Computed values

With transition-state theory on r2SCAN+rVV10, we obtain for the reaction [C4H10O3P]* + Ru(PhEt)(Et-chd) → [C4H10O3P]Ru(PhEt)* + Et-chd (Ru(PhEt)(Et-chd) = (1-ethyl-1,4-cyclohexadiene)(ethylbenzene)ruthenium) at a full inhibitor layer of butylphosphonic acid (bound by BuPO3H2 + OH* → PC4H10O3* + H2O; 3.4 per nm²) on a-SiO$_2$ with a surface OH coverage of 4.1 per nm² (1.45 nm² cell, gas at 10 Pa) (remark: not checked against measurements; no saddle was found; one patch of a glass that a learned potential made; the products lie above the transition state; the slab has a lower form; with estimated vibrations) a log10 of the net rate per site in s⁻¹, ignoring competing reactions (150 °C) of -30.0, a log10 of the net rate per site in s⁻¹, ignoring competing reactions (250 °C) of -23.4 and a log10 of the net rate per site in s⁻¹, ignoring competing reactions (350 °C) of -19.0.